Task: estimate the PBEsol result for a substitutional Lu impurity at the In site in 2H-InAs (substitution level 1/18).
Answer: theoretical ε(lowest unoccupied) − ε(highest occupied) 0.000 eV

Q: What does r2SCAN+rVV10 give for YAgPd6O8 in Pm-3?
A: The theoretical ε(lowest unoccupied) − ε(highest occupied) is 0.000 eV.

Task: estimate the r2SCAN result for a neutral Al-on-As antisite (site 2 of 3) in monoclinic Al1 As3 Ga5 Sb3 in Pm, No. 6 (calculated in a cell of 24 atoms).
Answer: theoretical ε(lowest unoccupied) − ε(highest occupied) 0.000 eV

Task: estimate the optB88-vdW result for a neutral Sn-on-Te antisite (site 1 of 4) in triclinic Pb2 Se1 Sn1 Te2 in P1, No. 1 (calculated in a cell of 24 atoms).
Answer: theoretical ε(lowest unoccupied) − ε(highest occupied) 0.000 eV

Q: What does HSE06 give for a neutral K interstitial in trigonal intermetallic RbKSn₂Bi₂ in P3m1, No. 156 (calculated in a cell of 24 atoms)?
A: The theoretical ε(lowest unoccupied) − ε(highest occupied) is 0.000 eV.

Task: estimate the HSE06 result for Li substituting for V in zircon-type LuVO4 in I41/amd (1 in 6).
Answer: theoretical ε(lowest unoccupied) − ε(highest occupied) 2.518 eV, total spin magnetic moment of the cell 4 μ_B and maximum site-projected spin moment 0.730 μ_B

Task: estimate the r2SCAN+rVV10 result for a substitutional N impurity at the O site (site 3 of 3) in monoclinic I1 Na1 O6 Pb2 in P2₁/c, No. 14 (substitution level 1/24).
Answer: theoretical ε(lowest unoccupied) − ε(highest occupied) 1.240 eV

Task: estimate the r2SCAN+rVV10 result for a substitutional In impurity at the Sn site in monoclinic Ag1 As1 Sn1 Te3 in P2₁/m, No. 11 (substitution level 1/4).
Answer: theoretical ε(lowest unoccupied) − ε(highest occupied) 0.000 eV

Task: estimate the HSE06 result for ZrTiSi2Se2 in P4mm.
Answer: theoretical ε(lowest unoccupied) − ε(highest occupied) 0.000 eV

Task: estimate the HSE06 result for a substitutional Ge impurity at the Al site (site 3 of 7) in rhombohedral Al7 As2 Sb5 in R3m, No. 160 (substitution level 1/21).
Answer: theoretical ε(lowest unoccupied) − ε(highest occupied) 0.000 eV

Q: What does GW (G0W0@r2SCAN) give for a substitutional Mn impurity at the Sc site in ScAlO₃ perovskite in Pnma, No. 62 (substitution level 1/8)?
A: The theoretical ε(lowest unoccupied) − ε(highest occupied) is 3.038 eV.

Task: estimate the HSE06 result for a substitutional Al impurity at the Pt site in trigonal yttrium platinum boride (YPt₂B) in P3₂12, No. 153 (substitution level 1/18).
Answer: theoretical ε(lowest unoccupied) − ε(highest occupied) 0.000 eV

Q: What does HSE06 give for a substitutional In impurity at the Pb site (site 3 of 3) in monoclinic Cd1 Pb3 S2 Te2 in Pm, No. 6 (doped with 16.7% indium)?
A: The theoretical ε(lowest unoccupied) − ε(highest occupied) is 0.000 eV.

Q: What does HISS give for Ta substituting for Ca in CaIn2Bi2 in P63/mmc (1 in 6) (remark: doubtful: the moment doesn't fit the electron count, so bands are partly filled on this k-mesh)?
A: The theoretical ε(lowest unoccupied) − ε(highest occupied) is 0.000 eV, the total spin magnetic moment of the cell is 1.5 μ_B and the maximum site-projected spin moment is 1.244 μ_B.

Q: What does r2SCAN+rVV10 give for Co substituting for Hg in zinc-blende HgSe in F-43m (6.25% Co)?
A: The theoretical ε(lowest unoccupied) − ε(highest occupied) is 0.000 eV.

Task: estimate the HSE06 result for a neutral Zn monovacancy (next to 3 Se and 1 Te) in rhombohedral Cd3 Se4 Te1 Zn2 in R3m, No. 160 (calculated in a cell of 40 atoms).
Answer: theoretical ε(lowest unoccupied) − ε(highest occupied) 0.000 eV

Q: What does HSE12s give for trigonal As1 Hg2 K2 Sb1 in P3m1, No. 156?
A: The theoretical ε(lowest unoccupied) − ε(highest occupied) is 0.000 eV.

Task: estimate the r2SCAN result for Rh substituting for Cu in CuInTe2 in I-42d (1 in 8).
Answer: theoretical ε(lowest unoccupied) − ε(highest occupied) 0.000 eV

Task: estimate the r2SCAN+rVV10 result for a neutral Pb interstitial in rhombohedral potassium lead chromium oxide (K₂PbCr₂O₈) in R3̄m, No. 166 (calculated in a cell of 26 atoms).
Answer: theoretical ε(lowest unoccupied) − ε(highest occupied) 0.000 eV

Q: What does PBEsol give for a neutral Sb monovacancy (site 7 of 7) in monoclinic indium gallium aluminum antimonide (InGa₅AlSb₇) in Cm, No. 8 (calculated in a cell of 28 atoms)?
A: The theoretical ε(lowest unoccupied) − ε(highest occupied) is 0.000 eV.

Task: estimate the optB88-vdW result for a neutral Cu interstitial defect in monoclinic Ge1 Si14 Sn1 in Cm, No. 8 (calculated in a cell of 48 atoms).
Answer: theoretical ε(lowest unoccupied) − ε(highest occupied) 0.000 eV

Q: What does TASK give for a neutral Mg monovacancy (site 1 of 3) in monoclinic magnesium indium tin oxide (Mg₃In₂SnO₈) in Cm, No. 8 (calculated in a cell of 28 atoms)?
A: The theoretical ε(lowest unoccupied) − ε(highest occupied) is 0.657 eV.

Q: What does PBE0 give for a neutral Li interstitial in GaAl6BN8 in F-43m (32-atom cell)?
A: The theoretical ε(lowest unoccupied) − ε(highest occupied) is 0.000 eV.

Task: estimate the HSE03 result for trigonal Ga5 In1 P1 Sb5 in P3m1, No. 156.
Answer: theoretical ε(lowest unoccupied) − ε(highest occupied) 0.000 eV